Cu8SF6 (R-3, #148)
functional: AK13
hole effective mass mh* harmonically averaged over directions: 2.054 m_e

CsCaSb (P4/nmm, #129)
functional: optB88-vdW
remark: doubtful
hole effective mass mh* harmonically averaged over directions: 3.105 m_e